Simulation summary

monoclinic BiSbSeTe2 (Cm) / PBE+D3 / energy relative to the C2/m order with 56% unlike pairs 1.410 meV/atom
orthorhombic CuSrBaO3 (Imm2) / PBE+U (remark: doubtful: it includes the strain energy of another functional's geometry) / energy relative to the C2/m order with 56% unlike pairs 7.996 meV/atom